DFT results

Calculations on Al4B2N4AsP in Cm with r2SCAN+D3(BJ)-ATM yield a m_h* (harmonic average over directions) of 0.401 m_0.